With r²SCAN-D4/SMD//B3LYP-D4, we obtain for Si–Ge bond oxidation in SiH$_3$-GeH$_3$ (SiGe cluster model) by aqueous H$_2$O$_2$ (stepwise oxidative pathway, 1 M etchant, 3 added explicit waters) (remark: this method missed its lab check; in ωB97M-V/SMD it lies below a neighboring minimum, so is no barrier from that side) a ΔG(separated reactants → TS1) for Si-O formation with 2 H transfers at 25 °C of 81.4 kJ/mol.
With HSE06-D3(BJ)//r²SCAN+rVV10, we obtain for the reaction Li* + F* + SiBr4(g) → Li vacancy + LiBr(g) + SiFBr3(g) at a top Li atom (originally bonded to 5 F) on LiF(100) (1.18 nm² cell) (remark: r2SCAN+rVV10 missed its lab check on which materials etch) an overall reaction energy per atom removed of 3.26 eV.
Calculations on a 3-layer stack of α-In2Se3 (fourfold side down) in AbBcA CbBaC AbBcA stacking (stacking notation starts at the bottom, capitals mark anions) with rev-vdW-DF2 (remark: not checked against measurements; rough, as the gap is nearly or fully closed) yield a binding energy per interface between layers of 17.67 meV/Å², a potential step (top vacuum minus bottom vacuum) of -2321.2 mV and a 2D sheet polarization normal to the plane (positive toward the top) of -20.552 pC/m.
With ωB97X-D3(BJ), we obtain for gaseous RhF4 (name: rhodium tetrafluoride) a Hirshfeld atomic charge of Rh of 0.88 e, a per-atom F Hirshfeld charge of -0.22 e, a Hirshfeld atomic spin population of rhodium of 2.07 and a per-atom F Hirshfeld spin population of 0.23.